Computed values

Within rev-vdW-DF2//r2SCAN+rVV10, EtCOOH adsorbed on Si(100)-(2×1), with one H on each dimer atom (coverage 0.85 per nm², reacted: 1 of its O on 1 Si, 1 of its C on 1 Si, inserted into a surface bond, and in the surface 1 Si-Si bond opened) (remark: not checked against measurements; other products may be lower) is found to have a reactive adsorption energy from the gas (negative if exothermic) of -0.58 eV.

Within binary-encounter-Bethe (BEB) theory on Hartree-Fock orbitals with an ωB97M-V threshold, gaseous SnMe2(NH2)2 (name: diamidodimethyltin) (remark: not checked against measurements) is found to have a peak total electron-impact ionization cross section of 14.9 Å² and an electron energy at the peak of the ionization cross section of 72 eV.

Within DFT (PBEsol), the Σ5 (210)[001] symmetric tilt grain boundary in fcc Cu (pulled along its normal at 0 K with the lateral lattice held, 30-site bicrystal 3.6 Å across at its narrowest with boundaries 12 Å apart) (remark: not checked against measurements; too small to tell from the scatter between runs) is found to have a change in the ideal tensile strength from the perfect crystal's (that being pulled the same way in its smallest cell) of -9.3 %.

Randomly distributed substitutional Si on V sites in VSi2 (vanadium silicide) (P6222, #180) (17% of V sites, equivalent to 5.8 per 100 total lattice sites) was studied in DFT (PBEsol), where its density of states at the Fermi level equals 0.46 states/(eV atom).

A titanium atom occupying a gallium lattice site in zinc blende GaP was studied in hybrid DFT (HSE06) (remark: this method missed its lab check on levels), where its emission width at 300 K (hole capture at charge -1) equals 0.21 eV.

Within RPBE//rev-vdW-DF2, the reaction Mo(N(CH3)2)4* + H* → Mo(N(CH3)2)3* + HN(CH3)2* on Mo(110) precovered with 4.6 H per nm² (1.75 nm² cell) (remark: the clean surface's cell may differ in width) is found to have an energy of the transition state less that on the clean surface, both relative to the gas of 0.06 eV.

one added water molecule (whole or as two hydroxyls) in amorphous In-Zn oxide (In:Zn = 1:5) (at a site beside a void where it rests at charge 0 as two hydroxyls, with O bonded to Zn at 1.94 Å, Zn at 2.08 Å, Zn at 2.12 Å, and O bonded to Zn at 1.95 Å, Zn at 1.99 Å, Zn at 2.44 Å, Fermi level at the conduction band minimum, against water vapour) was studied in DFT (r2SCAN) (remark: a learned potential made the glass; not checked against measurements, and a related check on crystals missed; without dispersion; one site in one model; includes a lasting rearrangement of the glass), where its formation energy (charge 0) equals -1.28 eV.

a substrate-free Hf0.5Zr0.5O2 film 6 cation layers thick, cut parallel to the (110) plane of the tetragonal P42/nmc crystal (indices in the a, b, c = 3.6, 3.6, 5.2 Å setting, Hf/Zr alternating plane by plane, after adsorption of 2 HF per side per 26 Å² cell) was studied in r2SCAN+rVV10 (remark: not checked against measurements; it may have no barrier to the lower form; only metastable), where its surface energy (mean of both faces, relative to the crystal and free HF at 0 K) equals -1.02 J/m², its energy relative to the bulk monoclinic (P21/c) phase and free HF at 0 K equals -184.5 meV per cation, its energy change from the bare film (per HF taken up, negative if favorable) equals -2.633 eV and its energy above the lowest structure found for this film equals 11 meV per cation.

CH2CHCCHCHCHC* → CHCHCCHCHCHC* + H* on Rh(111) was studied in harmonic transition-state theory on r2SCAN+rVV10//rev-vdW-DF2 (remark: the same calculation in rev-vdW-DF2 missed its lab check on barriers; the slab's lower magnetic state isn't used), where its log10 of the forward rate constant in s⁻¹ (200 °C) equals 10.0, its log10 of the forward rate constant in s⁻¹ (300 °C) equals 10.5, its log10 of the forward rate constant in s⁻¹ (400 °C) equals 10.9 and its log10 of the backward rate constant in s⁻¹ (300 °C, per site at unit coverages) equals 7.7.

Within DFT (PBEsol), TiO2 (rutile phase, 8-f.u. supercell, 1 Ti replaced with Zr) (film orientation: (110), biaxial strain: 0%, SG: C2/m, axes: ideal rutile cell, a ≤ b, T: 0 K, single domain, constant strain) (remark: the same calculation in r2SCAN+rVV10 missed its lab check; for one orientation of the dopants; undoped rutile TiO2 comes out much too soft) is found to have a lowest principal static permittivity of 149, a middle principal static permittivity of 223 and a highest principal static permittivity of 336.

A complex of an oxygen-site vacancy and an oxygen-site vacancy in A-type La2O3 (charge -3, spin 3/2, on the O site with 4 La at a mean 2.39 Å and the O site with 4 La at a mean 2.39 Å, about C2h symmetry, nucleus: O with 4 La at 2.35 to 2.45 Å, 4.59 Å from the atom with the most spin, mean of 2 alike) was studied in DD-PBE0 on HSE06 geometries (remark: the ground state is unsure; the sign means little, as η is near 1), where its quadrupole coupling eQVzz/h of ¹⁷O equals -0.66 MHz.

The reaction MeSO3H → O3SMe* + H* (by O-H scission, opening one of the surface's Si-O bonds; MeSO3H = methanesulfonic acid) on amorphous SiO2 surface bearing 4.1 OH groups per nm² (1.45 nm² supercell, gas pressure 10 Pa) was studied in transition-state theory on HSE06-D3(BJ)//r2SCAN+rVV10 (remark: r2SCAN+rVV10 missed its lab check on sticking probabilities; a lower path may exist; one patch of a glass that a learned potential made; the product can fall back, so it assumes a further step that takes 1 s; the slab has a lower form; with estimated vibrations), where its log10 of the net rate per site in s⁻¹, ignoring competing reactions (150 °C) equals -4.7, its log10 of the net rate per site in s⁻¹, ignoring competing reactions (250 °C) equals -4.6, its log10 of the net rate per site in s⁻¹, ignoring competing reactions (350 °C) equals -6.4 and its log10 of the net rate per site in s⁻¹, ignoring competing reactions (450 °C) equals -7.8.

Co substituting for Al at the (101)[010] symmetric tilt grain boundary in θ-CuAl2 (one solute atom per 0.92 nm²) was studied in RPBE (remark: not checked against measurements; a lower structure of the clean boundary exists), where its segregation energy from a substitutional site in bulk CuAl2 (negative if bound) (most stable site) equals -0.94 eV.

K on Ga's site in beta-Ga2O3 (C2/m) (in its lowest form at each charge) was studied in hybrid DFT (HSE06) (remark: not checked against measurements), where its lowest principal value of the elastic dipole (positive if it expands the crystal) (charge -2, Fermi level at the valence band top) equals 17.9 eV, its middle principal value of the elastic dipole (positive if it expands the crystal) (charge -2, Fermi level at the valence band top) equals 20.2 eV and its highest principal value of the elastic dipole (positive if it expands the crystal) (charge -2, Fermi level at the valence band top) equals 24.4 eV.

Within DFT (r2SCAN), a chromium atom occupying an indium lattice site in bixbyite In2O3 (In site with 6 O ligands, mean bond length 2.19 Å, net spin moment 2 μB when the charge is +1 and 3 μB when it is 0, metastable geometry at charge 0) is found to have a mass-weighted displacement ΔQ between the charge states (+1/0) of 1.78 amu^½ Å and a largest displacement of an atom between the charge states (+1/0) of 0.17 Å.

Within HSE06 + Boltzmann transport with a constant mean free path, shandite-type Rh3Pb2Se2 (geometry optimized at the r²SCAN level) (remark: not checked against measurements) is found to have a transverse orbital magnetoresistance Δρ/ρ (averaged over three axes, with field times mean free path at 100 T nm) of 0.48 %, a transverse orbital magnetoresistance Δρ/ρ (averaged over three axes, with field times mean free path at 1000 T nm) of 19 %, a longitudinal orbital magnetoresistance Δρ/ρ (averaged over three axes, with field times mean free path at 100 T nm) of 0.28 % and a longitudinal orbital magnetoresistance Δρ/ρ (averaged over three axes, with field times mean free path at 1000 T nm) of 14 %.

Within HSE06 on HSE06+D3(BJ) geometries, an O atom (bonded to 1 O at 1.44 Å and 3 Hf at 2.29 to 2.32 Å; 1.4 Å from the defect's centre; 3.2 Å into the amorphous HfO2 from the interface) at an O dangling bond (backed by one Hf) (charge +1; 2.4 Å into the amorphous HfO2 from the interface) in a stack of a-HfO2/ML-MoS2 (remark: one small model of the interface; atoms move off their sites) is found to have an intrinsic-atomic-orbital (IAO) charge of O (ground state) of -0.43 e.

TiCl4 adsorbed on a full inhibitor layer of aniline (bound by aniline → C6H6N* + ½ H2; 1.9 per nm²) on clean Ru(0001) (cell footprint 1.57 nm²) was studied in transition-state theory on rev-vdW-DF2//r2SCAN+rVV10 (remark: not checked against measurements; with estimated vibrations), where its Arrhenius activation energy of molecular desorption (250 °C) equals 2.21 eV, its log10 of the rate constant of molecular desorption in s⁻¹ (150 °C) equals -8.8, its log10 of the rate constant of molecular desorption in s⁻¹ (250 °C) equals -3.7 and its log10 of the rate constant of molecular desorption in s⁻¹ (350 °C) equals -0.3.

One impact of a neutral 4 eV Xe atom on clean Pt(111) (polar angle of incidence 45°, impact parameters of 1.08 Å and 1.87 Å with respect to two first-layer Pt atoms, surface temperature 0 K, depth counted downward from the top host atom) was studied in r2SCAN molecular dynamics (remark: one trajectory, not a mean), where its kinetic energy of the projectile (at 1.3 fs) equals 4.07 eV, its kinetic energy of the projectile (at 27.2 fs) equals 4.10 eV, its kinetic energy of the projectile (at 53.6 fs) equals 4.12 eV, its kinetic energy of the projectile (at 80.1 fs) equals 4.01 eV, its kinetic energy of the projectile (at 107.4 fs) equals 3.49 eV and its kinetic energy of the projectile (at 137.1 fs) equals 2.51 eV.

Within RPBE, the Σ19 [1-10](331) symmetric tilt boundary in face-centred cubic Au (remark: the same calculation in r2SCAN missed its lab check) is found to have a grain boundary energy of 0.261 J/m².

Within optB88-vdW//rev-vdW-DF2, AlH2F* ⟶ AlH2* + F* at the Al-terminated (110) facet of γ-phase TiAl (remark: the same calculation in rev-vdW-DF2 missed its lab check; a bond is so stretched that an adsorbate may be little more than its pieces) is found to have an activation barrier from the adsorbed reactant of 0.56 eV.

A vacancy of As next to a vacancy of Ga in zinc-blende GaAs (F-43m) (in its lowest form at each charge) was studied in hybrid DFT (HSE06), where its change in formation energy at a hydrostatic volume change of -1.5% (charge 0) equals -5 meV, its change in formation energy at a hydrostatic volume change of +1.5% (charge 0) equals -15 meV, its change in formation energy at -2% biaxial strain in the (001) plane in the most favourable orientation (charge 0) equals -70 meV, its change in formation energy at +2% biaxial strain in the (001) plane in the most favourable orientation (charge 0) equals -77 meV, its change in formation energy at -1% strain under uniaxial stress along [110] in the most favourable orientation (charge 0) equals -20 meV and its change in formation energy at +1% strain under uniaxial stress along [110] in the most favourable orientation (charge 0) equals -26 meV.

The reaction Al(NMe2)3* → Al vacancy + Al(NMe2)3(g) at a top Al atom (originally bonded to 5 F) on glassy AlF3 (simulation cell with a 1.39 nm² cross-section parallel to the surface) was studied in r2SCAN+rVV10 (remark: not checked against measurements; one site of one small amorphous model), where its desorption energy of the etch product equals 4.30 eV.

A silicon-site vacancy in IrSi (iridium silicide) (Pnma, #62) was studied in r2SCAN + defect scattering theory (remark: not checked against measurements; the crystal distorts easily, so it may depend on the cell; only the initial slope, as a whole at.% may add far less; may not be converged with the cell's size; may depend on the cell's size), where its residual resistivity in the dilute limit (averaged over directions) equals 265 μΩ cm per at.%, its residual resistivity in the dilute limit (along a) equals 513 μΩ cm per at.%, its residual resistivity in the dilute limit (along b) equals 45.0 μΩ cm per at.% and its residual resistivity in the dilute limit (along c) equals 238 μΩ cm per at.%.